| Compound | Symmetry | experiment | Theory | Result |
|---|---|---|---|---|
| monoclinic KO₅PPu | C2/c, No. 15 | - | r2SCAN shifted to the HSE06 gap | long-wavelength refractive index 1.81; clamped-ion dielectric permittivity ε(∞) 3.29; n at 589 nm 1.88; long-wavelength Δn 0.341; Δn at 589 nm 0.459; lowest photon energy with direct absorption coefficient α_dir ≥ 1 μm⁻¹ 3.09 eV |
| tetragonal Cd₂PoSe | P4̄m2, No. 115 | - | r2SCAN+rVV10 shifted to the HSE06 gap | long-wavelength refractive index 2.97; clamped-ion dielectric permittivity ε(∞) 8.81; n at 589 nm 2.97; long-wavelength Δn 0.096; Δn at 589 nm 0.003; lowest photon energy with direct absorption coefficient α_dir ≥ 1 μm⁻¹ 0.57 eV |
| PuHCl2 | R3m | - | r2SCAN+rVV10 shifted to the HSE06 gap | long-wavelength refractive index 1.96; clamped-ion dielectric permittivity ε(∞) 3.84; n at 589 nm 2.02; long-wavelength Δn 0.171; Δn at 589 nm 0.224; V-number 15 |
| Pb2GeF8 | C2/m | - | r2SCAN shifted to the HSE06 gap+SOC | long-wavelength refractive index 1.66; clamped-ion dielectric permittivity ε(∞) 2.74; n at 589 nm 1.68; long-wavelength Δn 0.031; Δn at 589 nm 0.034; V-number 38 |
| monoclinic Bi₃CaO₁₃P₃ | P2₁/m, No. 11 | - | r2SCAN shifted to the HSE06 gap+SOC | long-wavelength refractive index 1.95; clamped-ion dielectric permittivity ε(∞) 3.81; n at 589 nm 2.02; long-wavelength Δn 0.075; Δn at 589 nm 0.095; V-number 18 |
| CdCl2-type cobalt chloride | R3̄m, No. 166 | refractive index = 1.51 (at 630 nm) | r2SCAN+U+rVV10 shifted to the HSE06 gap | long-wavelength refractive index 1.88; clamped-ion dielectric permittivity ε(∞) 3.54; n at 589 nm 1.92; long-wavelength Δn 0.065; Δn at 589 nm 0.071; V-number 35 |
| Ba2PoI2 | P-3m1 | - | r2SCAN shifted to the HSE06 gap+SOC | long-wavelength refractive index 2.12; clamped-ion dielectric permittivity ε(∞) 4.51; n at 589 nm 2.27; long-wavelength Δn 0.050; Δn at 589 nm 0.081; lowest photon energy with direct absorption coefficient α_dir ≥ 1 μm⁻¹ 2.94 eV |
| rhombohedral LiMoO₂ (lithium molybdenum oxide) | R3̄m, No. 166 | - | r2SCAN+U shifted to the HSE06 gap | long-wavelength refractive index 2.30; clamped-ion dielectric permittivity ε(∞) 5.29; n at 589 nm 2.42; long-wavelength Δn 0.273; Δn at 589 nm 0.365; V-number 12 |
| triclinic Ag₂ZnAuF₆ (silver zinc gold fluoride) | P1̄, No. 2 | - | r2SCAN shifted to the HSE06 gap | long-wavelength refractive index 1.90; clamped-ion dielectric permittivity ε(∞) 3.60; n at 589 nm 2.04; long-wavelength Δn 0.140; Δn at 589 nm 0.283; lowest photon energy with direct absorption coefficient α_dir ≥ 1 μm⁻¹ 2.43 eV |
| cubic rubidium hexaiodoplatinate | Fm3̄m, No. 225 | - | r2SCAN+rVV10 shifted to the HSE06 gap | long-wavelength refractive index 2.43; clamped-ion dielectric permittivity ε(∞) 5.88; n at 589 nm 3.12; lowest photon energy with direct absorption coefficient α_dir ≥ 1 μm⁻¹ 1.72 eV; theoretical absorption edge offset above E_g 0.71 eV; lowest photon energy with direct absorption coefficient α_dir ≥ 10 μm⁻¹ 2.08 eV |
| tetragonal Rb-K-Mg-Bi compound RbKMg₂Bi₂ | P4mm, No. 99 | - | r2SCAN+rVV10 shifted to the HSE06 gap | long-wavelength refractive index 2.96; clamped-ion dielectric permittivity ε(∞) 8.77; n at 589 nm 3.57; long-wavelength Δn 0.129; Δn at 589 nm 0.110; lowest photon energy with direct absorption coefficient α_dir ≥ 1 μm⁻¹ 1.09 eV |
| triclinic LaCoN₃ (lanthanum cobalt nitride) | P1̄, No. 2 | - | r2SCAN shifted to the HSE06 gap | long-wavelength refractive index 2.99; clamped-ion dielectric permittivity ε(∞) 8.93; n at 589 nm 3.71; long-wavelength Δn 1.389; Δn at 589 nm 1.971; lowest photon energy with direct absorption coefficient α_dir ≥ 1 μm⁻¹ 1.89 eV |
| trigonal B₈CsF₂KO₁₂ | P321, No. 150 | - | r2SCAN shifted to the HSE06 gap | long-wavelength refractive index 1.53; clamped-ion dielectric permittivity ε(∞) 2.35; n at 589 nm 1.54; long-wavelength Δn 0.086; Δn at 589 nm 0.089; V-number 86 |
| K4UO2(CO3)3 | C2/c | - | r2SCAN shifted to the HSE06 gap | long-wavelength refractive index 1.63; clamped-ion dielectric permittivity ε(∞) 2.66; n at 589 nm 1.65; long-wavelength Δn 0.097; Δn at 589 nm 0.110; V-number 38 |
| rhombohedral K₄ZnAs₂ (potassium zinc arsenide) | R3̄m, No. 166 | - | r2SCAN+rVV10 shifted to the HSE06 gap | long-wavelength refractive index 2.27; clamped-ion dielectric permittivity ε(∞) 5.14; n at 589 nm 2.72; long-wavelength Δn 0.514; Δn at 589 nm 0.803; lowest photon energy with direct absorption coefficient α_dir ≥ 1 μm⁻¹ 2.16 eV |
| tetragonal SrCuAs (strontium copper arsenide) | I4₁md, No. 109 | - | r2SCAN shifted to the HSE06 gap | long-wavelength refractive index 3.37; clamped-ion dielectric permittivity ε(∞) 11.3; n at 589 nm 4.52; long-wavelength Δn 0.412; Δn at 589 nm 1.540; lowest photon energy with direct absorption coefficient α_dir ≥ 1 μm⁻¹ 0.89 eV |
| tetragonal RbNa₂CuO₂ (rubidium sodium copper oxide) | I4mm, No. 107 | - | r2SCAN shifted to the HSE06 gap | long-wavelength refractive index 1.76; clamped-ion dielectric permittivity ε(∞) 3.09; n at 589 nm 1.81; long-wavelength Δn 0.040; Δn at 589 nm 0.042; V-number 22 |
| cubic Cs₂TlWCl₆ (cesium thallium tungsten chloride) | Fm3̄m, No. 225 | - | r2SCAN+U+rVV10 shifted to the HSE06 gap | long-wavelength refractive index 1.92; clamped-ion dielectric permittivity ε(∞) 3.70; n at 589 nm 2.00; V-number 15; lowest photon energy with direct absorption coefficient α_dir ≥ 1 μm⁻¹ 3.32 eV; theoretical absorption edge offset above E_g 0.13 eV |
| HgCrTeO6 | C2/c | - | r2SCAN shifted to the HSE06 gap | long-wavelength refractive index 2.10; clamped-ion dielectric permittivity ε(∞) 4.39; n at 589 nm 2.17; long-wavelength Δn 0.136; Δn at 589 nm 0.156; V-number 17 |
| monoclinic CClIN₂Sr₂ | Cm, No. 8 | - | r2SCAN shifted to the HSE06 gap | long-wavelength refractive index 1.81; clamped-ion dielectric permittivity ε(∞) 3.27; n at 589 nm 1.84; long-wavelength Δn 0.213; Δn at 589 nm 0.233; V-number 31 |
| monoclinic Ca₂PbCdCl₈ (calcium lead cadmium chloride) | P2/m, No. 10 | - | r2SCAN+rVV10 shifted to the HSE06 gap | long-wavelength refractive index 1.82; clamped-ion dielectric permittivity ε(∞) 3.31; n at 589 nm 1.86; long-wavelength Δn 0.051; Δn at 589 nm 0.055; V-number 31 |
| triclinic C₆H₈Cu₂I₂N₂ | P1̄, No. 2 | - | r2SCAN+rVV10 shifted to the HSE06 gap | long-wavelength refractive index 1.96; clamped-ion dielectric permittivity ε(∞) 3.83; n at 589 nm 2.02; long-wavelength Δn 0.119; Δn at 589 nm 0.132; V-number 18 |
| orthorhombic LiNdTi₂O₆ (lithium neodymium titanium oxide) | Pmc2₁, No. 26 | - | r2SCAN shifted to the HSE06 gap | long-wavelength refractive index 2.17; clamped-ion dielectric permittivity ε(∞) 4.71; n at 589 nm 2.23; long-wavelength Δn 0.088; Δn at 589 nm 0.097; V-number 26 |
| orthorhombic IIn₂MnO₈ | Cmmm, No. 65 | - | r2SCAN shifted to the HSE06 gap | long-wavelength refractive index 2.02; clamped-ion dielectric permittivity ε(∞) 4.09; n at 589 nm 2.08; long-wavelength Δn 0.171; Δn at 589 nm 0.189; lowest photon energy with direct absorption coefficient α_dir ≥ 1 μm⁻¹ 3.53 eV |